Calculated properties

According to r²SCAN, O vacancy with added F near the amorphous HfO₂/amorphous SiO₂ interface (0.3 Å into the amorphous HfO2 from interface 1) (remark: one site in one model; its depth differs with its charge; the same calculation in HSE06 missed its lab check) has a transition level above valence band of amorphous HfO2 (+1/-1) of 2.88 eV.